| Compound | Space group | System | Theory | Remark | E_surf [J/m²] | measured |
|---|---|---|---|---|---|---|
| cubic CaSe₂ | #205 | (100)-oriented surface | r²SCAN | - | 0.38 | - |
| SiC | P63/mmc | (10-11) surface | r²SCAN | may be polar | 2.53 | SiC (phase not stated): mean surface energy 2.8 J/m² (ceramic) |
| triclinic Ti(NH₃)₂(CH₄)F₄·H₂O | #1 | (100)-oriented surface | r²SCAN+rVV10 | - | 0.15 | - |
| tetragonal ordered Sn₀.₂₅Ge₀.₅Si₀.₂₅ | #122 | (102)-oriented surface | r²SCAN | - | 1.08 | - |
| tetragonal MgPd₂Ag | #139 | (100)-oriented surface | r²SCAN | - | 1.31 | - |
| monoclinic Rh₆Sn₅Bi | #11 | (021)-oriented surface | r²SCAN | - | 1.31 | - |
| BaGeO3 | P63cm | (11-20) surface | r²SCAN | - | 0.62 | - |
| hexagonal PrZn₃P₃ | #194 | (101̄1)-oriented surface | r²SCAN | may be polar | 0.83 | - |